First-principles data

At the harmonic transition-state theory on RPBE//rev-vdW-DF2 level, the reaction CHCCHCHCHO* + O* → CHCCHCHCO* + OH* on Mo(110) shows a log10 of the forward rate constant in s⁻¹ (200 °C, per site at unit coverages) of -1.2, a log10 of the forward rate constant in s⁻¹ (300 °C, per site at unit coverages) of 1.3, a log10 of the forward rate constant in s⁻¹ (400 °C, per site at unit coverages) of 3.1 and a log10 of the backward rate constant in s⁻¹ (300 °C, per site at unit coverages) of 5.6.
At the harmonic transition-state theory on rev-vdW-DF2 level, CHCHCHCCH* → CHCCHCHC* + H* on Ru(101̄1) (remark: this method missed its lab check on barriers) shows a log10 of the forward rate constant in s⁻¹ (200 °C) of 10.4, a log10 of the forward rate constant in s⁻¹ (300 °C) of 10.9, a log10 of the forward rate constant in s⁻¹ (400 °C) of 11.3 and a log10 of the backward rate constant in s⁻¹ (300 °C, per site at unit coverages) of 6.6.
At the harmonic transition-state theory on RPBE//rev-vdW-DF2 level, the reaction CH3NC(CH3)NCH2* → CH3NC(CH3)NCH* + H* on Ir(111) shows a log10 of the forward rate constant in s⁻¹ (200 °C) of 5.4, a log10 of the forward rate constant in s⁻¹ (300 °C) of 6.7, a log10 of the forward rate constant in s⁻¹ (400 °C) of 7.6, a log10 of the backward rate constant in s⁻¹ (300 °C, per site at unit coverages) of 6.8 and a log10 of the reaction probability per collision from the gas (300 °C) of -0.1.
At the harmonic transition-state theory on optB88-vdW//rev-vdW-DF2 level, the reaction CHOH* → HCO* + H* on Si-terminated C49-TiSi2(021) (axes a < c < b) (remark: the same calculation in rev-vdW-DF2 missed its lab check on barriers) shows a log10 of the forward rate constant in s⁻¹ (200 °C) of 10.7, a log10 of the forward rate constant in s⁻¹ (300 °C) of 11.2, a log10 of the forward rate constant in s⁻¹ (400 °C) of 11.5 and a log10 of the backward rate constant in s⁻¹ (300 °C, per site at unit coverages) of 4.1.